Simulation summary

HSE gives the N_O-N_O associate in InGaZnO4 (space group P2/m) (chemically ordered alloy) (remark: the host may rearrange around N_O(+2)) a pair binding energy ((N_O–N_O)[2+] formed from N_O[0] + N_O[2+], > 0 is attractive) of 2.52 eV.
HSE gives a V_Al center in ordered Ga0.25Al0.75P (space group P-43m) a luminescence band width at 300 K for capture of a hole by the defect with charge -2 of 0.28 eV.
r²SCAN predicts that O hopping between interstitial positions in InP (q=0) has a migration energy for three-dimensional diffusion of 2.27 eV.
HSE gives a Cr_Zr center in c-Zr3N4 a trap level Et − Ev (0/-) of 0.21 eV, a trap depth Ec − Et (0/-) of 1.36 eV, a trap level Et − Ev (-/2-) of 1.53 eV and a trap depth Ec − Et (-/2-) of 0.03 eV.